{"compound": "gaseous SO2F2⁺", "system": "doublet, cation of: sulfuryl fluoride", "method": "ωB97X-D3(BJ)", "angle O-S-O [deg]": 107}